Simulation summary

PdZrSb [Pnma], (001) surface plane, d_slab = 11.9 Å; DFT (r2SCAN); surface energy γ 1.50 J m⁻²
Ni₂SnSe₃ [P-3m1]; DFT-PBEsol; E_f -0.35 eV atom⁻¹
K2ThAu2Te4 [C2/m], neutral Au-on-Th antisite, 36-atom cell; DFT-PBEsol; mean outward NN displacement Δr around the defect -0.104 Å; maximum displacement of a host atom from its unrelaxed position 0.755 Å
NiAg3Cu2Al8 [Pm]; DFT-PBEsol; V/N 14.8 Å^3/atom
molybdenum(IV) telluride, point defect Al_{Mo} in a sheet, x_Al = 6.25%; hybrid DFT (HSE06); electron affinity χ 4.31 eV
HNiOF [R3m], neutral H vacancy, 28-atom cell; DFT-PBEsol; total magnetization of the cell 13 Bohr magnetons; highest spin magnetic moment among all atomic sites 1.587 Bohr magnetons
VPt2Se4Te2 [C2/m], neutral Cu interstitial, 27-atom cell; MGGAC; N(E) within ~0.4 eV of EF 0.248 states/eV per atom; spin polarization P close to the Fermi level 28.45 %; total magnetization of the cell 5.46 Bohr magnetons; highest spin magnetic moment among all atomic sites 1.883 Bohr magnetons
PdTiHf₅Sb [Pmm2]; DFT-PBEsol; V/N 19.4 Å^3/atom